Simulation summary

Zn₃MgS₄ (#215), (001) plane strained biaxially by -3% by SCAN → strain energy Es 11.67 meV per atom, average in-plane stress (σxx + σyy)/2 (tensile > 0) -2.900 GPa
Hg₂Li₂RbCsSe₄ (#35) by DFT-HSE06 → calculated energy band gap 2.84 eV
CuSrCl₄ (#140) by DFT (LDA) (remark: not the ground state) → net magnetic moment μ 0.14 μ_B/atom
Sr3Fe2O5 (Immm) by DFT-HSE06 → atomic volume 14.6 Å³ per atom
Mg₄STe₃ (#156) by DFT-PBEsol → calculated minimum vertical band gap 1.813 eV
SiGe (P-6m2) by DFT-r2SCAN → density 3.924 g cm⁻³, average nearest-neighbor distance ⟨dNN⟩ 2.389 Å, length of lattice vector a 3.913 Å, c lattice constant 12.85 Å, average nearest-neighbor distance at the 4-coordinate Si site 2.394 Å
Ge₂Si (#141), (110) plane strained biaxially by +1% by PET-MAD-S 1.6 (machine-learned potential) → strain energy Es 1.682 meV per atom, average in-plane stress (σxx + σyy)/2 (tensile > 0) 1.194 GPa
Cu₂BaAsP (#107), constrained to the BaRh₂AsP lattice by HISS → calculated energy band gap 0.00 eV